CaZnO2 in Pnma by r²SCANh -> theoretical least direct gap 3.60 eV, density 4.83 g/cm³, energy above competing phases 37 meV/atom
C15 ZrMo2 by r2SCAN -> density 8.58 g/cm³, energy above competing phases -106 meV/atom, cohesive energy 5.78 eV/atom, states at Fermi level 0.50 per eV per atom; vs experimental value: density = 8605 kg/m³ (C15 Laves, polycrystal, theoretical density from lattice constant, XRD)
Ca3TeO6 in P2_1/c by r²SCAN+rVV10 -> bulk modulus 130 GPa
Li3MoO4 in Pmmn, (011) surface by r2SCAN -> work function 2.9 eV
orthorhombic FeS2 by HSE06 -> theoretical band gap 2.2 eV
TiPdSi in Pnma by r²SCAN+DMFT at 600 K with a fixed double counting, paramagnetic -> paramagnet's gap by DMFT 0.0 eV, mass enhancement by DMFT 1.20, electronic heat capacity coefficient γ by DMFT, per formula unit 0.8 mJ/(mol K²), largest instantaneous local moment along one axis by DMFT 1.60 μB, paramagnet's largest lasting local moment along one axis by DMFT 0.00 μB
Pt2HfSi(201) in Pnma by r2SCAN -> surface energy 1.8 J/m²
BaAl4O7 in C2/c by diffusion Monte Carlo on cohesion (with LDA's fixed nodes) -> cohesive energy by diffusion Monte Carlo 6.36 eV per atom